DFT results

1. triclinic Br8 In2 Sr1 U1 (P-1): r²SCAN+U magnetization 0.050 T
2. MgNiIr (Imma, orthorhombic): DFT (r2SCAN) magnetization M 0.02 μ_B/atom
3. PtInTe$_4$ (C2/m, monoclinic): r²SCAN+rVV10 abs. cross section per particle volume (small sphere in water, 400–700 nm) 14 μm²/μm³, abs. cross section per particle volume (small sphere in water, 700–1350 nm) 4.2 μm²/μm³
4. TlMgGaO$_4$ (R3m, rhombohedral): r²SCAN + spin-orbit coupling magnitude of the valence-band spin splitting 1 meV, α (VB spin splitting) 0.07 eV Å, conduction-band spin splitting Δ$_c$ 0.00 meV, k-linear conduction-band spin-splitting coefficient 0.05 eV Å